Calculated properties

The (10-10) surface of 6H-BaRuO3 (P63/mmc) was studied in r2SCAN, where its hydrogen adsorption energy calculated with the r²SCAN functional equals -1.025 eV, its CO adsorption energy (r2SCAN) equals -2.02 eV and its r2SCAN adsorption energy of H relative to that of CO equals 1.00 eV.
Zr₄ScTe₂Se₆(001) (C2/m, no. 12) was studied in r2SCAN, where its hydrogen adsorption energy calculated with the r²SCAN functional equals -0.19 eV, its nitrogen adsorption energy calculated with the r²SCAN functional equals -0.29 eV and its E_ads(H) − E_ads(N) (r2SCAN) equals 0.102 eV.